Computed values

| Formula | System | Functional | Remark | Result |
|---|---|---|---|---|
| elementary step cyclo[CH(O)CHCHCHCHCH]* + O* -> cyclo[CCHCHCH(O)CHCH]* + OH* on the Mo(110) surface | - | r²SCAN+rVV10//rev-vdW-DF2 | not checked against measurements | ΔE_r (each adsorbed species calculated separately) 1.21 eV |
| the reaction SiH3F* → SiH3* + F* on Si-terminated Mo3Si(110) | - | optB88-vdW//rev-vdW-DF2 | not checked against measurements | ΔE_r (each adsorbed species calculated separately) 0.32 eV |
| 5-fold site on the ScF3(100) surface | ligand transfer F* + HCl → Cl* + HF, which hands Cl to a top Sc atom (originally bonded to 5 F), surface unit cell of 1.62 nm² | RPBE//r²SCAN+rVV10 | not checked against measurements | overall reaction energy, separated reactants to separated products 0.32 eV; ΔE from separated reactants to adsorbed products, prior to desorption 0.28 eV; desorption energy of the product molecule 0.04 eV |
| *Ta(NH)I → *Ta(HI)N on ε-TaN(10-11) (N-terminated) | - | RPBE//rev-vdW-DF2 | this method puts whole depositions too far uphill | ΔE_r (each adsorbed species calculated separately) 2.33 eV |
| dissociation of adsorbed HCHO into adsorbed CH2 and O on the Al/Ir-terminated IrAl(110) surface | - | RPBE//rev-vdW-DF2 | not checked against measurements | ΔE_r (each adsorbed species calculated separately) -0.31 eV |
| loss of one H atom from adsorbed H2O to the Rh(111) surface, leaving OH* and H*, at an oxygen precoverage of 11.9 atoms per nm² | 1.01 nm² surface supercell | RPBE//rev-vdW-DF2 | not checked against measurements | ΔE_r (each adsorbed species calculated separately) 1.44 eV |
| hydrogen-passivated Si0.5Ge0.5(100)-(2×1) surface with a single H on every dimer atom | reaction Ge-H* + PCl3 → Ge-Cl* + PHCl2, 1.22 nm² surface unit cell | optB88-vdW//r²SCAN+rVV10 | not checked against measurements; one random arrangement of the alloy | reaction energy from the separated reactants to the adsorbed products -0.82 eV; overall reaction energy, separated reactants to separated products -0.44 eV; desorption energy E_des of the gas-phase product 0.37 eV |
| bare Ru(0001) | reaction OctPO3H2 → C8H18O3P* + H* (by O-H scission; OctPO3H2 = octylphosphonic acid), 1.57 nm² cell | r²SCAN+rVV10 | not checked against measurements | reaction energy from the separated reactants to the adsorbed products -3.31 eV |
| TiCl* dissociation to Ti* and Cl* on the Al-terminated Al3Ti(110) surface | - | optB88-vdW//rev-vdW-DF2 | this method puts whole depositions too far uphill | ΔE_r (each adsorbed species calculated separately) 0.92 eV |
| NH3(a) + F(a) → NH2(a) + HF(a) on RuAl(100) (Al-terminated) | - | rev-vdW-DF2 | not checked against measurements | ΔE_r (each adsorbed species calculated separately) 1.53 eV |
| SiOCH, modeled as methylated amorphous SiO2 with 2.8 Si-CH3 and 1.4 OH per nm² | reaction O-[C3H9Si]* + Ta(NMe2)5 → O-Ta(NMe2)4* + [C3H9Si]NMe2 (Ta(NMe2)5 = pentakis(dimethylamido)tantalum) at a full inhibitor layer of (dimethylamino)trimethylsilane (bound by SiMe3(NMe2) + H* → SiC3H9* + C2H7N; 0.7 per nm²), 1.45 nm² surface unit cell | ωB97M-V//r²SCAN+rVV10 | not checked against measurements; one patch of a glass that a learned potential made; the separated products may be too high; the slab may have a lower form | overall reaction energy, separated reactants to separated products -0.53 eV |
| a-WO3 surface (4.1 OH nm⁻²) representing the native oxide of tungsten | reaction O-H* + Hf(NMe2)4 → O-Hf(NMe2)3* + HNMe2 (Hf(NMe2)4 = tetrakis(dimethylamido)hafnium) at a full inhibitor layer of trimethoxy(propyl)silane (bound by Si(nPr)(OMe)3 + H* → SiC5H13O2* + CH4O; 2.0 per nm²), 1.46 nm² surface unit cell | optB88-vdW//r²SCAN+rVV10 | not checked against measurements; one patch of a glass that a learned potential made | overall reaction energy, separated reactants to separated products -0.73 eV |
| the reaction Ti(NH)Br* → TiNBr* + H* on N/Ti-terminated TiN(100) | - | rev-vdW-DF2 | this method puts whole depositions too far uphill | ΔE_r (each adsorbed species calculated separately) 0.98 eV |
| Mo(NH)I* + H* → Mo(NH)* + HI* on the Mo/N-terminated β-Mo2N(001) surface | - | optB88-vdW//rev-vdW-DF2 | this method puts whole depositions too far uphill; the program warned about an electronic state | ΔE_r (each adsorbed species calculated separately) 2.60 eV |
| hydroxylated monoclinic HfO2(-111), with 2.3 terminal OH and 2.3 bridging OH per nm² | reaction O-H* + O-ZnEt* → (O)2Zn* + C2H6 (later ligand exchange; following O-H* + ZnEt2 → O-ZnEt* + C2H6; the grafted Zn is bonded to one O and one OH of the surface), 1.31 nm² cell | rev-vdW-DF2//r²SCAN+rVV10 | not checked against measurements | energy of reaction to the separated products 1.14 eV; energy of reaction to the separated products, best of the sites examined 1.00 eV; reaction energy to the adsorbed products, before desorption 0.83 eV; desorption energy E_des (gaseous product) 0.31 eV |
| *(CH3)3CNH → *(CH3)3CN + *H over W(110) | - | RPBE//rev-vdW-DF2 | not checked against measurements | ΔE_r (each adsorbed species calculated separately) -1.15 eV |
| otherwise hydrogen-terminated 4H-SiC(0001) surface with steps one bilayer high | reaction H2(g) + Cl* → H* + HCl(g) (exchange with a surface group; the two bonds swap partners) at a surface C atom at a step's edge, neighbouring C site occupied by H, cell area 2.62 nm² | HSE06-D3(BJ)//r²SCAN+rVV10 | not checked against measurements; other bonds change too | reaction energy ΔE, separated reactants → separated products -1.20 eV; energy of the adsorbed products relative to the separated reactants, before desorption -1.43 eV; desorption energy E_des (gaseous product) 0.23 eV |
| amorphous MgSiO3 | reaction Si-O + H2O → Si-OH + H-O of one molecule with one Si-O bond, mean over 3 typical bonds | rev-vdW-DF2 on r²SCAN+rVV10 geometries | the same calculation in r2SCAN+rVV10 missed its lab check on reaction energies; a learned potential made the glass; the search is unsure in glasses with a metal; at some sites the attacked bond doesn't fully break | reaction energy relative to the gas-phase molecule and the pristine glass (negative = exothermic) 0.74 eV |
| amorphous Ta2O5 with 4.7×10¹⁴ OH/cm² | reaction O-H* + MoO2Cl2 → O-MoO2Cl* + HCl at a full inhibitor layer of ethanol (bound by EtOH + OH* → C2H5O* + H2O; 4.7 per nm²), less one molecule per cell,, 1.27 nm² surface unit cell | optB88-vdW//r²SCAN+rVV10 | not checked against measurements; one patch of a glass that a learned potential made; the slab has a lower form | overall reaction energy, separated reactants to separated products -0.10 eV |
| amorphous Si3N4 with 4.3 NH2 and 4.3 NH per nm² | reaction SiMe3(NHSiMe3) → hmds* + H* (by N-H scission, opening one of the surface's Si-N bonds; SiMe3(NHSiMe3) = hexamethyldisilazane), 1.16 nm² cell | ωB97M-V//r²SCAN+rVV10 | not checked against measurements; its edge-sharing tetrahedra may be unusually reactive; one patch of a glass that a learned potential made; the slab has a lower form | reaction energy before product desorption, relative to the separated reactants, with the surface annealed -0.23 eV |
| elementary step SiHOCH(CH3)2* → SiOCH(CH3)2* + H* over the silicon-terminated (021) facet of C49-phase TiSi2 (axis convention a < c < b) | - | rev-vdW-DF2 | not checked against measurements; the surface itself rearranges | ΔE_r (each adsorbed species calculated separately) -0.59 eV |
| the reaction CHCHCHC* → CHCHC* + CH* on Al/Sc-terminated Al3Sc(111) | - | RPBE//rev-vdW-DF2 | not checked against measurements | ΔE_r (each adsorbed species calculated separately) 0.71 eV |
| AlN(10-10) terminated by Al–NH2 and N–H groups (one per surface Al and N, respectively) | reaction N-AlMe(OiPr)* + NH2 → N-AlMe(OCMe2)* + NH3 (hydrogen abstraction by a radical; following N-H* + AlMe2(OiPr) → N-AlMe(OiPr)* + CH4; the grafted Al is bonded to one N and one NH2 of the surface), 0.93 nm² surface cell | r²SCAN+rVV10 | not checked against measurements | overall reaction energy ΔE (isolated reactants → isolated products) -0.78 eV; reaction energy ΔE_r before product desorption, referenced to the separated reactants -1.07 eV; desorption energy of the gaseous byproduct 0.28 eV |
| the reaction CH3CH2OH* + I* → CH3CH2O* + HI* on Cu(111) | - | optB88-vdW//rev-vdW-DF2 | not checked against measurements | ΔE_r (each adsorbed species calculated separately) 1.46 eV |